DFT results

Formula & Symmetry & System & Method & Remark & Result \\
\hline
Al(CH3CH(CH2)CH3) adsorbed on Al/Sc-terminated Al3Sc(111) precovered with 13.8 Al per nm² & - & 1.16 nm² cell & rev-vdW-DF2 & - & net atoms-in-molecules (AIM) charge of the adsorbate 0.54 e; Δφ on adsorption -0.19 eV; top harmonic vibrational frequency of the adsorbed species 3000 cm^-1 \\
CH$_3$CH(CH)NCHCNC(CH$_2$)CH$_2$* + O* → CH$_3$CH(C)NCHCNC(CH$_2$)CH$_2$* + OH* step on the (111) surface of Ni & - & - & r2SCAN+rVV10//rev-vdW-DF2 & the same calculation in rev-vdW-DF2 missed its lab check; its magnetic state may differ from rev-vdW-DF2's & activation energy relative to the separately adsorbed reactants 1.45 eV \\
N$_2$H$_4$ on an initially clean (111) surface of Cu$_2$O & - & coverage 0.81 per nm², intact & r2SCAN+rVV10 & - & adsorption energy (negative if bound) -1.78 eV \\
monolayer CuInP$_2$S$_6$ in the CuInP$_2$S$_6$-type structure & - & at -2% biaxial strain, in a form with the mobile ion in the middle plane, moved towards the other metal, on the polar form's lattice & r2SCAN+rVV10 & not checked against measurements & relative energy with respect to the polar structure 186.01 meV per 10-atom cell \\
formation of HCl and SiCl$_2$(OH)$_2$ from H$_2$O and SiCl$_3$(OH) in aqueous solution & - & undissociated molecules at 1 mol/L in pure water, no explicit solvent & PBE0-D3(BJ)/SMD//B3LYP-D4 & checked against only a few measurements & reaction free energy at 25 °C -18.4 kJ mol⁻¹ \\
TaSi$_2$ (tantalum disilicide) & P6$_2$22, no. 180 & Ag-on-Si substitution, rich limits set by the pure elements or spontaneous vacancies, ignoring other compounds & r²SCAN & not checked against measurements & dissolution energy of Ag from bulk Ag (Ta-rich) 1.33 eV; dissolution energy of Ag from bulk Ag (Si-rich) 2.02 eV \\
a-SiO$_2$ slab carrying 1.4 free OH per nm² of surface & - & etch step (*O)3Si(OH) + HF(g) + HF(g) → (*O)3SiF + HF(g) + H2O(g) (HF replacing OH, with a second HF as the proton's relay), at the Si that starts bonded to O at 1.62, O at 1.63, O at 1.65 and O at 1.66 Å, whose 1.62 Å bond breaks, 1.45 nm² cell & HSE06-D3(BJ)//r2SCAN+rVV10 & not checked against measurements; one patch of a glass that a learned potential made; one site of one small amorphous model; the surface is metastable, as it has a lower form & simultaneous adsorption energy of both reactant molecules (below zero when bound) -1.27 eV; energy of the separated products relative to the separated reactants -0.36 eV; adsorbed product complex energy with respect to the isolated reactants -0.83 eV; combined desorption energy of the two volatile products 0.47 eV \\
amorphous InGaZnO4 & - & In atom (bonded to 6 O; 3.66 Å from the defect) at an O vacancy holding one H (charge +1; as H on metal; the missing O was bonded to 1 In, 2 Ga and 1 Zn; nearest metals Ga at 1.8 Å, Zn at 2.1 Å, In at 2.3 Å, Ga at 2.3 Å and Ga at 3.4 Å) & HSE06 on r2SCAN geometries & such values missed their lab check, which had only other elements; a learned potential made the glass & C_Q (e²qQ/h) of ¹¹⁵In 215 MHz \\
reaction Al(Me-amd)(CH3)* → Al(Me-amd)* + CH3* on Ru(0001) & - & Me-amd: N,N'-dimethylacetamidinate & optB88-vdW//rev-vdW-DF2 & the same calculation in rev-vdW-DF2 missed its lab check; no saddle, as the path falls straight to the products & maximum energy along the proposed reaction path, relative to the adsorbed reactant 0.52 eV \\
perovskite phase of LaAlO$_3$ & - & (001) film at +3% biaxial strain, space group Imma, pseudocubic axes a ≤ b, single domain at 0 K and fixed strain & LDA & not checked against measurements & mean zero-frequency dielectric permittivity ε(0) 30.6; out-of-plane static κ 23.2; zero-frequency relative permittivity along a 34.2; static relative permittivity along the b axis 34.3; total (ionic + electronic) dielectric constant in the c direction 23.2 \\
Σ41 (540)[001] symmetric tilt grain boundary in rock-salt TiN & - & - & r²SCAN & not checked against measurements; a lower structure may exist & W$_{sep}$ (work of separation) 2.88 J m-2 \\
B2 ZrRu & Pm-3m & r2SCAN structure & r2SCAN + SOC & - & areal ballistic conductance for transport normal to the (001) plane 0.431 ×10¹⁵ S/m²; areal ballistic conductance for transport normal to the (110) plane 0.427 ×10¹⁵ S/m²; areal ballistic conductance for transport normal to the (111) plane 0.425 ×10¹⁵ S/m² \\
beta-gallium sesquioxide & - & Ti interstitial defect & G0W0 from r2SCAN + r2SCAN relaxation energies & a lower state may be missing; less sure for a partly filled d or f shell; an unsure finite-size correction; the host's gap may be too narrow; not converged with the cell's size; not checked against measurements & transition level (+4/+3) above E$_v$ 3.48 eV; triple donor level (+3/+2) above E$_v$ 3.81 eV \\
a-SiO$_2$ (1 OH per 6 Si, Si$_{36}$O$_{75}$H$_6$ supercell) & - & one Ar atom, at one cell's lowest site, centred 3.38 Å from the nearest atom of the undisturbed glass, closest contact Ar to O 3.40 Å, at rest & r2SCAN+rVV10 & the glass is a bond-switching model & argon partial charge from Bader analysis 0.00 e; maximum displacement d$_{max}$ of any glass atom 0.02 Å; E$_{strain}$ (glass) 0.00 eV \\
α-aluminum(III) oxide & - & Au-on-Al substitution, charge -2, Au relaxed off the site, no free-carrier scattering, 1e20 defects/cm³ & HSE06 (partly with r2SCAN force constants) + T-matrix and Boltzmann transport & the same calculation in r2SCAN missed its lab check on dopants that give free carriers & average phonon-defect scattering rate at 2 THz due to the mass difference only 5.5 ns⁻¹; average phonon-defect scattering rate at 3 THz due to the mass difference only 110 ns⁻¹; average phonon-defect scattering rate at 4 THz due to the mass difference only 530 ns⁻¹; average phonon-defect scattering rate at 6 THz due to the mass difference only 78 ns⁻¹; average phonon-defect scattering rate at 8 THz due to the mass difference only 68 ns⁻¹; average phonon-defect scattering rate at 12 THz due to the mass difference only 42 ns⁻¹ \\
bare W(110) & - & reaction MoF6 → MoF5* + F* at a full inhibitor layer of aniline (bound by aniline → C6H6N* + ½ H2; 2.0 per nm²), 1.48 nm² cell & r2SCAN+rVV10 & not checked against measurements; other bonds change too & reaction energy with the products still adsorbed, referenced to the separated reactants -5.24 eV \\